First-principles data

When C6H6N2OS2 (P21) is calculated with AK13 (remark: doubtful), the harmonic average of the effective mass of holes over crystal directions is 8.354 m₀.
When orthorhombic Mg3Se2Te (Immm, #71) is calculated with OFR2, the harmonic average of the effective mass of holes over crystal directions is 0.493 m₀.
We ran r²SCAN+rVV10 on rhombohedral As2STe2 (R-3m, #166) (remark: doubtful) and found that its harmonic average of the effective mass of holes over crystal directions is 0.302 m₀.
We ran r2SCAN meta-GGA on Ag2HfS2Se (C2/m) (+1% uniaxial strain along [010]) and found that its harmonic average of the effective mass of holes over crystal directions is 0.695 m₀, its E_strain is 0.441 meV/atom and its uniaxial tensile stress (negative in compression) is 0.648 GPa.